crystal & symmetry & system & functional & remark & result \\
\hline
In$_2$GaN$_3$ & Cm, No. 8 & under uniaxial strain of -2.4% in the [001] direction & GFN1-xTB (tight binding) & - & total energy per atom referenced to zero strain 2.362 meV per atom; uniaxial normal stress (compression negative) -1.979 GPa \\
ordered Zr$_{0.5}$Ti$_{0.5}$N & P$\bar{6}$m2, No. 187 & (0001) biaxial strain, ε = -0.75% & PET-MAD-S 1.6 (machine-learned potential) & - & total energy per atom referenced to zero strain 2.117 meV per atom; mean in-plane stress σ$_∥$ (positive = tensile) -4.308 GPa \\
ordered WSe$_{0.5}$Te$_{1.5}$ & - & freestanding sheet, +3% in-plane uniaxial strain perpendicular to the shortest lattice vector & Stillinger-Weber (force field) & - & total energy per atom referenced to zero strain 8.893 meV per atom; uniaxial stress (tension positive) 2.663 N/m \\
RbKPtI6 & F-43m & -0.75% uniaxial strain along [111] & MACE-MPA-0 (machine-learned potential) & - & total energy per atom referenced to zero strain 0.094 meV per atom; uniaxial normal stress (compression negative) -0.097 GPa \\
1T-tin diselenide & P$\bar{3}$m1, No. 164 & under biaxial strain of +2% in the (0001) plane, other dimensions fixed & LDA+SOC & - & total energy per atom referenced to zero strain 8.102 meV per atom; mean in-plane stress σ$_∥$ (positive = tensile) 2.580 GPa \\
Zr$_2$TiMoSi$_8$ & P2, No. 3 & under uniaxial strain of +2% in the [100] direction & PET-OMat-S (machine-learned potential) & - & total energy per atom referenced to zero strain 3.919 meV per atom; uniaxial normal stress (compression negative) 4.108 GPa \\
rocksalt titanium nitride & Fm$\bar{3}$m, No. 225 & (110) biaxial strain, ε = -0.75% & GFN1-xTB (tight binding) & - & total energy per atom referenced to zero strain 0.870 meV per atom; mean in-plane stress σ$_∥$ (positive = tensile) -2.917 GPa \\
ordered Hf$_{0.5}$Ti$_{0.5}$O$_2$ & P2$_1$, No. 4 & (001) biaxial strain, ε = +0.8% & PET-OMat-S (machine-learned potential) & - & total energy per atom referenced to zero strain 1.632 meV per atom; mean in-plane stress σ$_∥$ (positive = tensile) 2.981 GPa \\
RuIn$_3$ & P4$_2$/mnm, No. 136 & under uniaxial strain of -1.5% in the [001] direction & PET-OMAD-S (machine-learned potential) & - & total energy per atom referenced to zero strain 1.232 meV per atom; uniaxial normal stress (compression negative) -1.183 GPa \\
Bi$_2$RuFeO$_6$ & R3, No. 146 & (0001) biaxial strain, ε = +3% & MACE-MPA-0 (machine-learned potential) & doubtful: the reference from which the result counts may be unsound & total energy per atom referenced to zero strain 5.539 meV per atom \\
SnSSe & C2/m, No. 12 & uniaxial ε_[010] = +1%, ε$_⊥$ = 0 & PET-OMAD-S+D3(BJ) (machine-learned potential) & - & total energy per atom referenced to zero strain 0.795 meV per atom; uniaxial normal stress (compression negative) 1.111 GPa \\
WSSe & - & freestanding sheet, isotropic in-plane strain of -1.6% & DFT (r2SCAN) & - & total energy per atom referenced to zero strain 8.969 meV per atom; average in-plane stress (tensile positive) -2.962 N/m \\
SiO2 & Ima2 & +1.5% biaxial strain in the (001) plane & Tersoff (force field) & - & total energy per atom referenced to zero strain 3.337 meV per atom; mean in-plane stress σ$_∥$ (positive = tensile) 1.894 GPa \\
Ga$_3$AsSb$_2$ & Imm2, No. 44 & under biaxial strain of +2.4% in the (001) plane, other dimensions fixed & DFT-PBEsol & - & total energy per atom referenced to zero strain 11.22 meV per atom; mean in-plane stress σ$_∥$ (positive = tensile) 2.784 GPa \\
ordered PbS$_{0.75}$Se$_{0.25}$ & Cmmm, No. 65 & under biaxial strain of +3% in the (001) plane, other dimensions fixed & hybrid DFT (HSE06) & doubtful: it includes the strain energy of another functional's geometry & total energy per atom referenced to zero strain 32.74 meV per atom \\
2H-copper aluminum oxide & P6$_3$/mmc, No. 194 & (0001) biaxial strain, ε = -2.4% & PET-OMat-S (machine-learned potential) & - & total energy per atom referenced to zero strain 13.13 meV per atom; mean in-plane stress σ$_∥$ (positive = tensile) -9.134 GPa \\